Calculated properties

amorphous In-Ga oxide (In:Ga = 3:1), O atom (bonded to 4 In; 3.27 Å from the defect) at an O vacancy holding one H (charge -1; as H on metal; the missing O was bonded to 4 In; nearest metals In at 1.7 Å, In at 2.3 Å, In at 2.4 Å, In at 2.7 Å and In at 3.2 Å); DFT-r2SCAN (remark: such values missed their lab check; a learned potential made the glass; it may ionize in a larger cell; metals trap two of the electrons, and in HSE06 such forms are almost never as stable as charge +1); oxygen-17 quadrupolar coupling C_Q 2.60 MHz; EFG asymmetry parameter η 0.42
a-InGaZnO (In:Ga:Zn = 5:1:6), O atom (bonded to 1 In, 1 Ga and 1 Zn; to 2 In, 1 Ga and 1 Zn without the defect; 2.87 Å from the defect) at an O vacancy holding one H (charge +1; as H on metal; the missing O was bonded to 2 In and 2 Zn; nearest metals In at 1.8 Å, In at 2.1 Å, Zn at 2.4 Å, Zn at 2.7 Å and Zn at 2.9 Å); HSE06 on r²SCAN geometries (remark: such values missed their lab check; a learned potential made the glass; includes a lasting rearrangement of the glass); oxygen-17 quadrupolar coupling C_Q 4.91 MHz
a-InGaZnO (In:Ga:Zn = 2:3:1), O atom (of a hydroxyl; neighbours Ga at 1.87 Å (which has 4 O), Ga at 2.26 Å (5 O), In at 2.32 Å (6 O); H at 0.993 Å; 0.99 Å from the defect) at interstitial H (charge +1; as a hydroxyl; nearest metals Zn at 2.3 Å, Zn at 2.4 Å, Ga at 2.4 Å, Ga at 2.5 Å and In at 3.0 Å); LAK on r²SCAN geometries (remark: such values missed their lab check; a learned potential made the glass); oxygen-17 quadrupolar coupling C_Q -4.61 MHz; EFG asymmetry parameter η 0.63
a-InGaZnO (In:Ga:Zn = 3:2:1), O atom (bonded to 2 In and 2 Ga; 2.76 Å from the defect) at an O vacancy holding one H (charge +1; as H on metal; the missing O was bonded to 2 In, 1 Ga and 1 Zn; nearest metals Ga at 1.9 Å, Zn at 2.1 Å, In at 2.3 Å, In at 2.7 Å and In at 3.2 Å); LAK on r²SCAN geometries (remark: such values missed their lab check; a learned potential made the glass); oxygen-17 quadrupolar coupling C_Q -2.19 MHz
a-InGaZnO (In:Ga:Zn = 1:1:2), O atom (neighbours Ga at 1.77 Å (which has 4 O), Zn at 1.92 Å (3 O), Zn at 2.01 Å (3 O); 2.58 Å from the defect) at interstitial H (charge -1; as H on metal; nearest metals Zn at 1.7 Å, Zn at 1.8 Å, Zn at 2.8 Å, Zn at 3.0 Å and In at 3.0 Å); DFT-r2SCAN (remark: such values missed their lab check; a learned potential made the glass; usually not the lowest form at this charge); oxygen-17 quadrupolar coupling C_Q -4.77 MHz; EFG asymmetry parameter η 0.72
amorphous In-Ga-Zn oxide (In:Ga:Zn = 1:4:1), O atom (bonded to 1 In and 2 Ga; 3.32 Å from the defect) at interstitial H (charge +1; as a hydroxyl; nearest metals Zn at 2.4 Å, Ga at 2.5 Å, Ga at 2.5 Å, In at 2.7 Å and In at 2.8 Å); DFT-r2SCAN (remark: such values missed their lab check; a learned potential made the glass); oxygen-17 quadrupolar coupling C_Q 5.29 MHz; EFG asymmetry parameter η 0.46
amorphous In-Ga-Zn oxide (In:Ga:Zn = 1:1:4), O atom (bonded to 1 In, 1 Ga and 1 Zn; to 1 In, 1 Ga and 2 Zn without the defect; 2.29 Å from the defect) at an O vacancy holding one H (charge -1; as H on metal; the missing O was bonded to 2 Ga and 2 Zn; nearest metals Zn at 1.3 Å, Ga at 1.9 Å, Ga at 2.4 Å, Zn at 2.5 Å and Zn at 2.9 Å); DFT-r2SCAN (remark: such values missed their lab check; a learned potential made the glass; metals trap two of the electrons, and in HSE06 such forms are almost never as stable as charge +1); oxygen-17 quadrupolar coupling C_Q 4.13 MHz; EFG asymmetry parameter η 0.43
amorphous InZnO_x (In/Zn = 5/1), O atom (bonded to 3 In; 3.05 Å from the defect) at interstitial H (charge -1; as H on metal; nearest metals In at 1.8 Å, In at 2.3 Å, In at 2.4 Å, In at 3.6 Å and In at 3.7 Å); HSE06 on r²SCAN geometries (remark: such values missed their lab check; a learned potential made the glass; usually not the lowest form at this charge; includes a lasting rearrangement of the glass); oxygen-17 quadrupolar coupling C_Q 5.19 MHz
In<sub>2</sub>O<sub>3</sub> in the amorphous phase, O atom (bonded to 4 In; 3.00 Å from the defect) at an O vacancy with one H 2.6 Å away (charge -1; as H on metal; the missing O was bonded to 4 In; the metals nearest to the vacant site are In at 1.8 Å, In at 2.1 Å, In at 2.3 Å, In at 3.0 Å and In at 3.9 Å); DFT-r2SCAN (remark: such values missed their lab check; a learned potential made the glass; it may ionize in a larger cell; metals trap two of the electrons, and in HSE06 such forms are almost never as stable as charge +1); oxygen-17 quadrupolar coupling C_Q 3.96 MHz; EFG asymmetry parameter η 0.56
amorphous InZnO_x (In/Zn = 2/1), O atom (bonded to 2 In and 1 Zn at 1.94 to 2.08 Å), defect-free, quenched sample 6; LAK on r²SCAN geometries (remark: such values missed their lab check; a learned potential made the glass); oxygen-17 quadrupolar coupling C_Q 4.51 MHz
amorphous InZnO_x (In/Zn = 1/1), O atom (bonded to 3 In and 1 Zn; 3.96 Å from the defect) at interstitial H (charge +1; as a hydroxyl; nearest metals In at 2.6 Å, In at 2.7 Å, In at 2.7 Å, In at 2.8 Å and In at 2.9 Å); HSE06 on r²SCAN geometries (remark: such values missed their lab check; a learned potential made the glass); oxygen-17 quadrupolar coupling C_Q -2.60 MHz
amorphous In-Ga oxide (In:Ga = 1:1), O atom (neighbours Ga at 1.86 Å (which has 4 O), Ga at 1.96 Å (4 O), In at 2.06 Å (6 O); 3.01 Å from the defect) at an O vacancy with one H 2.1 Å away (charge -1; as H on metal; the missing O was bonded to 2 In and 1 Ga; the metals nearest to the vacant site are Ga at 1.6 Å, In at 2.0 Å, In at 2.2 Å, In at 3.7 Å and Ga at 3.7 Å); DFT-r2SCAN (remark: such values missed their lab check; a learned potential made the glass; it may ionize in a larger cell; metals trap two of the electrons, and in HSE06 such forms are almost never as stable as charge +1); oxygen-17 quadrupolar coupling C_Q 5.84 MHz; EFG asymmetry parameter η 0.28